We ran LAK on r2SCAN geometries on wurtzite CdS, space group P6₃mc (No. 186), doped with Al at 2.78% of the Cd sites (5.5×10^20 cm^-3) (periodic impurity array (q = 0), undoped r2SCAN+rVV10 latt. params., w/o SOC) (remark: the same calculation in HSE06 missed its lab check) and found that its Fermi level above the valence band edge is 2.860 eV, its rise of the absorption edge is 0.997 eV, its optical effective mass of the electrons is 0.386 m_e and its unscreened plasma energy is 1.41 eV.
We ran LAK on r2SCAN geometries on Br-substituted ZnTe (F-43m, 3.12% Br occupancy on the Te site, 5.6×10²⁰ cm⁻³) (periodic impurity array (q = 0), undoped r2SCAN+rVV10 latt. params., w/o SOC) (remark: the same calculation in HSE06 missed its lab check; the Fermi level is uncertain; the sampled k-points may miss some valleys) and found that its Fermi level above the valence band edge is 2.628 eV and its rise of the absorption edge is 0.538 eV.
When hydrogen-doped Ga₂O₃ in the α (R-3c) phase (H on 2.08% of O sites, 1.3×10²¹ H atoms per cm³) (neutral dopants on a regular lattice, r2SCAN cell of the dopant-free crystal, SOC off) is calculated with r2SCAN meta-GGA (remark: the same calculation in HSE06 missed its lab check; the Fermi level is uncertain), the Fermi level above the valence band edge is 4.615 eV.
We ran HSE06 on r2SCAN geometries on wurtzite CdSe (P63mc) with In on 6.25% of the Cd sites (1.1×10²¹ cm⁻³) (periodic array of neutral dopants, at the undoped r2SCAN+rVV10 lattice, no spin-orbit coupling) (remark: this method missed its lab check; the Fermi level is uncertain) and found that its Fermi level above the valence band edge is 2.713 eV and its rise of the absorption edge is 1.219 eV.
When BP (F-43m) with S on 1.56% of the P sites (6.7×10²⁰ cm⁻³) (periodic array of neutral dopants, at the undoped r2SCAN lattice, no spin-orbit coupling) is calculated with TASK on r2SCAN geometries (remark: the same calculation in HSE06 missed its lab check), the Fermi level above the valence band edge is 1.654 eV, the optical effective mass of the electrons is 0.360 m_e and the unscreened plasma energy is 1.60 eV.